First-principles data

formula & case & functional & result \\
\hline
polar orthorhombic (Pca21) ZrO2 with Y on 6.25% of the cation sites and compensating vacancies on 1.56% of the O sites & clamped to the polar phase's (001) plane at +3% biaxial strain, in its own lowest orientation, one quasi-random Zr30Y2O63 cell & r²SCAN+rVV10 & mean Bader charge on Y atoms 2.25 e; mean Bader charge on Zr atoms 2.69 e; mean Bader charge on O atoms -1.35 e \\
monoclinic (P21/c) ZrO2 with Y on 6.25% of the cation sites and Ta on 6.25% of the cation sites & clamped to the polar phase's (001) plane at +2% biaxial strain, in its own lowest orientation, one quasi-random Zr28Y2Ta2O64 cell & r²SCAN+rVV10 & mean Bader charge on Y atoms 2.24 e; mean Bader charge on Zr atoms 2.68 e; mean Bader charge on Ta atoms 3.04 e; mean Bader charge on O atoms -1.34 e \\
Y-doped polar orthorhombic Hf0.5Zr0.5O2 (Pca2₁) with Y on 6.25% of cation sites and charge-compensating vacancies on 1.56% of O sites & (111) growth plane, -2% biaxial strain, disorder represented by a single quasi-random Hf15Zr15Y2O63 supercell & r²SCAN+rVV10 & mean Bader charge on Y atoms 2.23 e; mean Bader charge on Hf atoms 2.72 e; mean Bader charge on Zr atoms 2.68 e; mean Bader charge on O atoms -1.36 e \\
Y-doped polar orthorhombic HfO2 (Pca2₁) with Y on 12.5% of cation sites and charge-compensating vacancies on 3.12% of O sites & (111) growth plane, +2% biaxial strain, disorder represented by a single quasi-random Hf28Y4O62 supercell & r²SCAN+rVV10 & mean Bader charge on Y atoms 2.25 e; mean Bader charge on Hf atoms 2.72 e; mean Bader charge on O atoms -1.38 e \\